Computed values

We ran r2SCAN+rVV10 shifted to the HSE06 gap on C28H26N4NiO10 (space group P-1, no. 2) and found that its zero-frequency electronic refractive index is 1.72, its high-frequency relative permittivity is 2.96, its refractive index at 589 nm is 1.76, its birefringence Δn at long wavelengths is 0.238, its birefringence at 589 nm is 0.269 and its Abbe number is 25.
When Cs2BaI2Cl2 (space group I4/mmm) is calculated with r2SCAN shifted to the HSE06 gap+SOC, the zero-frequency electronic refractive index is 1.69, the high-frequency relative permittivity is 2.87, the refractive index at 589 nm is 1.73, the birefringence Δn at long wavelengths is 0.041, the birefringence at 589 nm is 0.047 and the Abbe number is 28.
When Rb6OBr4 (space group R-3c, no. 167) is calculated with r2SCAN+rVV10 shifted to the HSE06 gap, the zero-frequency electronic refractive index is 1.63, the high-frequency relative permittivity is 2.67, the refractive index at 589 nm is 1.66, the birefringence Δn at long wavelengths is 0.001, the birefringence at 589 nm is 0.001 and the Abbe number is 24.
When Fr2YbAgCl6 (space group Fm-3m, no. 225) is calculated with r2SCAN+rVV10 shifted to the HSE06 gap, the zero-frequency electronic refractive index is 1.90, the high-frequency relative permittivity is 3.60, the refractive index at 589 nm is 2.09, the direct optical absorption onset E_onset at 1 μm⁻¹ is 2.65 eV, the calculated absorption onset energy minus bandgap is 0.04 eV and the direct optical absorption onset E_onset at 10 μm⁻¹ is 2.78 eV.
When Cs2CdI3Br (space group Immm, no. 71) is calculated with r2SCAN+rVV10 shifted to the HSE06 gap, the zero-frequency electronic refractive index is 1.91, the high-frequency relative permittivity is 3.65, the refractive index at 589 nm is 1.99, the birefringence Δn at long wavelengths is 0.051, the birefringence at 589 nm is 0.071 and the Abbe number is 13.
We ran r2SCAN+rVV10 shifted to the HSE06 gap on BaSnS2 (space group Pm) and found that its zero-frequency electronic refractive index is 2.78, its high-frequency relative permittivity is 7.75, its refractive index at 589 nm is 3.15, its birefringence Δn at long wavelengths is 0.399, its birefringence at 589 nm is 0.884 and its direct optical absorption onset E_onset at 1 μm⁻¹ is 1.33 eV.
We ran r2SCAN shifted to the HSE06 gap on PbCeF6 (space group P2/c, no. 13) and found that its zero-frequency electronic refractive index is 1.80, its high-frequency relative permittivity is 3.23, its refractive index at 589 nm is 1.86, its birefringence Δn at long wavelengths is 0.070, its birefringence at 589 nm is 0.090 and its Abbe number is 14.
When KSrPrBr6 (space group P-31c, no. 163) is calculated with r2SCAN+rVV10 shifted to the HSE06 gap, the zero-frequency electronic refractive index is 1.73, the high-frequency relative permittivity is 2.99, the refractive index at 589 nm is 1.77, the birefringence Δn at long wavelengths is 0.018, the birefringence at 589 nm is 0.019 and the Abbe number is 30.
When K4Tb3HoS8 (space group R-3m, no. 166) is calculated with r2SCAN+rVV10 shifted to the HSE06 gap, the zero-frequency electronic refractive index is 2.16, the high-frequency relative permittivity is 4.68, the refractive index at 589 nm is 2.27, the birefringence Δn at long wavelengths is 0.106, the birefringence at 589 nm is 0.133 and the Abbe number is 15.
When Cs2MgPo2 (space group Ibam) is calculated with r2SCAN shifted to the HSE06 gap+SOC, the zero-frequency electronic refractive index is 2.24, the high-frequency relative permittivity is 5.02, the refractive index at 589 nm is 2.60, the birefringence Δn at long wavelengths is 0.080, the birefringence at 589 nm is 0.123 and the direct optical absorption onset E_onset at 1 μm⁻¹ is 2.03 eV.
We ran r2SCAN+rVV10 shifted to the HSE06 gap on FrTaSiS5 (space group P-1, no. 2) and found that its zero-frequency electronic refractive index is 2.56, its high-frequency relative permittivity is 6.55, its refractive index at 589 nm is 3.06, its birefringence Δn at long wavelengths is 0.596, its birefringence at 589 nm is 1.194 and its direct optical absorption onset E_onset at 1 μm⁻¹ is 1.76 eV.
When (NH4)2FeF5·H2O (space group Pbcn) is calculated with r2SCAN+U+rVV10 shifted to the HSE06 gap, the zero-frequency electronic refractive index is 1.45, the high-frequency relative permittivity is 2.11, the refractive index at 589 nm is 1.47, the birefringence Δn at long wavelengths is 0.036, the birefringence at 589 nm is 0.038 and the Abbe number is 57.
When V9O17 (space group P1) is calculated with r2SCAN+U shifted to the HSE06 gap, the zero-frequency electronic refractive index is 3.41, the high-frequency relative permittivity is 11.6, the refractive index at 589 nm is 2.54, the birefringence Δn at long wavelengths is 0.225, the birefringence at 589 nm is 0.427 and the direct optical absorption onset E_onset at 1 μm⁻¹ is 1.05 eV.
We ran r2SCAN+rVV10 shifted to the HSE06 gap on Na2Ag2CaBr6 (space group C2/m, no. 12) and found that its zero-frequency electronic refractive index is 1.87, its high-frequency relative permittivity is 3.49, its refractive index at 589 nm is 1.91, its birefringence Δn at long wavelengths is 0.008, its birefringence at 589 nm is 0.009 and its Abbe number is 30.
When TeS2 (space group R-3m, no. 166) is calculated with r2SCAN+rVV10 shifted to the HSE06 gap, the zero-frequency electronic refractive index is 3.95, the high-frequency relative permittivity is 15.6, the refractive index at 589 nm is 4.98, the birefringence Δn at long wavelengths is 0.587, the birefringence at 589 nm is 1.383 and the direct optical absorption onset E_onset at 1 μm⁻¹ is 1.25 eV.
When LiMgPdF6 (space group P42nm, no. 102) is calculated with r2SCAN shifted to the HSE06 gap, the zero-frequency electronic refractive index is 1.63, the high-frequency relative permittivity is 2.65, the refractive index at 589 nm is 1.66, the birefringence Δn at long wavelengths is 0.041, the birefringence at 589 nm is 0.049 and the direct optical absorption onset E_onset at 1 μm⁻¹ is 4.03 eV.